Computed values

hexagonal gallium nitride, Be–Be complex (Be_Ga–Be_Ga) | r²SCAN | Eb (Be_Ga^{-} + Be_Ga^{0} → (Be_Ga–Be_Ga)^{-}, > 0 is attractive) 0.26 eV | Eb (Be_Ga^{-} + Be_Ga^{-} → (Be_Ga–Be_Ga)^{2-}, > 0 is attractive) -0.54 eV